Simulation summary

Task: estimate the r2SCAN result for the (100) surface of Nb5Au in Cmmm (6.9 Å film).
Answer: mean NN distance 2.762 Å, height difference between the highest and lowest nuclei in the film 4.715 Å and shortest nearest-neighbor distance 2.734 Å

Q: What does HSE06 give for neutral V_Se in Y3SeS2 in P-3m1, no. 164 (relative to the pure elements, supercell of 24 atoms) (remark: doubtful: it includes the strain energy of another functional's geometry)?
A: The ΔEf is 3.94 eV.

Task: estimate the r2SCAN-L result for Sn_Zr (site 1 of 2) in Zr2Ti3NbN6 in P3m1, no. 156 (1 of 8 replaced) (remark: doubtful: it includes the strain energy of another functional's geometry).
Answer: substitution energy 6.24 eV

Q: What does PBEsol give for Nb4CoIr3Pb4 in P-43m?
A: The volume per atom is 19.8 Å^3/atom.

Q: What does LDA give for Si2CGe in C2, no. 5 (remark: doubtful: it includes the strain energy of another functional's geometry)?
A: The heat of formation is 0.17 eV/atom.

Task: estimate the PBEsol result for the TiMoAlC (11-20) surface in P6_3mc, no. 186 (6.0 Å thick film).
Answer: surface energy 2.85 J m-2

Task: estimate the PBEsol result for Ba4Te3Se in Im-3m, no. 229.
Answer: B0 38 GPa

Task: estimate the vdW-DF3-opt2 result for Pd_Pt (next to 4 Cu and 8 Pt) in WPt6Cu in P4/mmm, no. 123 (1 of 24 replaced) (remark: doubtful: it includes the strain energy of another functional's geometry).
Answer: substitution energy 0.00 eV